Simulation summary

crystal; space group; system; functional; remark; result
ZnInGaO4; R3m; interstitial Li, ordered model, charge +1, no free-carrier scattering, 1e20 defects/cm³, 300 K, relaxation-time approximation; r2SCAN + T-matrix and Boltzmann transport; "this method missed its lab check on dopants that give free carriers; the defect's scattering is probably a little low; the real, disordered material conducts heat much less well"; "cut-off frequency below which phonon modes account for 50% of the lattice heat conduction 1.5 THz; phonon mean free path at 50% cumulative thermal conductivity 250 nm"
tetragonal (P42/nmc) ZrO2 with Bi on 6.25% of the cation sites and compensating vacancies on 1.56% of the O sites; -; stress-free, one quasi-random Zr30Bi2O63 cell; PBEsol; the same calculation in r2SCAN+rVV10 missed its lab check; energy above the polar orthorhombic phase (Pca2_1) 9.9 meV per formula unit
initially clean w-ZnO(10-10) after exchanging 4.5 O per nm² for 2 F each; -; 1.34 nm² surface cell; HSE06//r2SCAN+rVV10; -; change in vacuum level on surface modification, aligned to the potential in the slab interior 1.37 eV
HfSiO4 on Si(001); -; "Hf atom (bonded to 6 O at 1.93 to 2.31 Å; 7.0 Å into the amorphous HfSiO4 from the interface) in a stack"; HSE06 ΔSCF; "atoms' shifts narrowly missed their lab check; one small model of the interface; the frozen core made Hf's shifts 21% too large in test molecules"; Hf 4f core-electron binding energy shift (ΔCEBE), with the a-HfSiO4 interior average set to zero -0.69 eV